Computed values

Compound & Symmetry & System & Functional & Remark & Result \\
\hline
ZrMn₂O₆ & #162 & - & HSE06 & not the ground state; doubtful & mean electron effective mass 1.08 m_e \\
ScGa₃O₆ & #187 & - & HSE12 & - & calculated smallest direct gap 4.311 eV \\
Sn₃Cd₂HgTe₆ & #156 & - & PET-MAD-S 1.6 (machine-learned potential) & - & formation energy -0.2 eV/atom \\
AgLaZnIn₂ & #107 & - & r²SCAN & - & density 7.652 g/cm³; mean distance to the nearest neighbour 2.792 Å; lattice constant a 4.485 Å; lattice constant c 11.69 Å; mean distance from the Ag site to its first shell of neighbours 2.506 Å \\
Na2LaO6I & R-3 & +1% biaxial strain in the (11-20) plane & DD-PBE0 & - & calculated band gap 5.7 eV \\
CsBrF₂ & #58 & +0.5% isotropic strain within the (010) plane & evGW0@r2SCAN & - & calculated smallest direct gap 8.264 eV \\
La₂Zn₂AsSbO₂ & #99 & +0.8% isotropic strain within the (001) plane & PBEsol & - & energy relative to the unstrained cell 1.167 meV/atom; mean in-plane stress, positive in tension 1.174 GPa \\
NaRa2O6Cl & Fm-3m & - & r²SCAN & - & volume 14 Å³/atom \\
Ti2PtS3Se3 & P3m1 & on the lattice of Sn2PtS3Se3 & r2SCAN+D3(BJ) & without LO-TO splitting & highest zone-center phonon frequency 316 cm-1 \\
Cs₂Li₃At₅ & #12 & +2.4% isotropic strain within the (100) plane & HSE06 & without LO-TO splitting & highest zone-center phonon frequency 277 cm-1 \\
Mg₂HgSn & #225 & - & r²SCAN & - & volume 22 Å³/atom \\
InAuZrCl₆ & #156 & - & TM & - & volume 30 Å³/atom \\